First-principles data

[PBE] N4OSSi2Ti2 in Cm, (001) plane strained biaxially by -1.5%: longest distance from Ti to its first shell of neighbours = 2.255 Å, strain normal to the (001) plane = 0.249 %
[MACE-MPA-0 (machine-learned potential)] Cd3MgO8Zn4 in P3m1, (0001) plane strained biaxially by +1%: energy relative to the unstrained cell = 1.309 meV/atom, mean in-plane stress, positive in tension = 1.480 GPa